Formula & Space group & Method & Average Ti-site bond length (14 nearest neighbors) [Å] \\
\hline
W$_{3}$Ti$_{2}$Si$_{4}$ & C2/m & r2SCAN & 2.837 \\